DFT results

| Compound | Symmetry | Theory | Result |
|---|---|---|---|
| TiRuAl | Cmcm, #63 | r2SCAN | volume 14.7 Å³ per atom |
| C8H14N4O | P-1, #2 | r2SCAN+rVV10 | mean Bader charge (C) 0.42 e; mean Bader charge (H) 0.10 e; mean Bader charge (O) -1.26 e; mean Bader charge (N) -0.88 e |
| NaZn5 | P6/mmm, #191 | r2SCAN | unscreened plasma energy of free electrons 6.42 eV; least unscreened plasma energy over polarisations 6.00 eV; lowest plasmon 11.36 eV; plasmonic quality −ε1/ε2 at 633 nm 1.4; sunlight absorbed by an opaque piece 25 %; daylight through a 10 nm film 25 % |
| CaY2Ni4In2 | C2/m, #12 | r2SCAN | volume 19.8 Å³ per atom |
| LaCeAg2Sb4 | P4mm, #99 | r2SCAN+rVV10 | states at the Fermi level 0.37 per eV per atom |
| K2NaCuCl5 | Cmc21, #36 | r2SCAN+U+rVV10 | mean Bader charge (K) 0.85 e; mean Bader charge (Na) 0.88 e; mean Bader charge (Cu) 1.02 e; mean Bader charge (Cl) -0.72 e |
| Zr4AlN2 | Cmcm, #63 | r2SCAN | unscreened plasma energy of free electrons 3.27 eV; least unscreened plasma energy over polarisations 2.18 eV; lowest plasmon 15.66 eV; sunlight absorbed by an opaque piece 46 %; daylight through a 10 nm film 27 %; width of hyperbolic range 0.00 eV |
| C6H16Br2GeP2 | C2/c, #15 | r2SCAN+rVV10 | computed least direct gap 3.70 eV |
| CaIn6Sn5 | Immm, #71 | r2SCAN | permittivity at 633 nm (ε1) -37; permittivity at 633 nm (ε2) 30 |
| Ca5Ga3 | I4/mcm, #140 | r2SCAN | log moment slope with log volume 0.66; hydrostatic bulk modulus 32.9 GPa |
| Pd4AgZn5 | P4/mmm, #123 | r2SCAN | unscreened plasma energy of free electrons 7.20 eV; least unscreened plasma energy over polarisations 6.49 eV; plasmonic quality −ε1/ε2 at 633 nm 1.3; sunlight absorbed by an opaque piece 27 %; daylight through a 10 nm film 45 %; width of hyperbolic range 0.00 eV |
| La2AuZn16 | R3m, #160 | r2SCAN | electrons per atom (filled shells, La 5d) 3.3; band centre from the Fermi level (filled shells, La 5d) -2.08 eV; electrons per atom (filled shells, La 4f) 0.2; band centre from the Fermi level (filled shells, La 4f) -1.61 eV; electrons per atom (filled shells, Au 5d) 9.7; band centre from the Fermi level (filled shells, Au 5d) -5.03 eV |